Compound & Space group & System & Method & Remark & ¹¹⁹Sn isotropic hyperfine parameter [MHz] & Anisotropic ¹¹⁹Sn hyperfine coupling constant b (A∥ = a + 2b) [MHz] \\
\hline
rutile SnO2 & P42/mnm & aluminum substituting for tin, charge +1, spin 1, about C1 symmetry, nucleus: Sn with 6 O at 2.03 to 2.23 Å, 2.23 Å from the atom with the most spin & hybrid DFT (HSE06) & the isotropic part lacks core polarization & 50.4 & 2.86 \\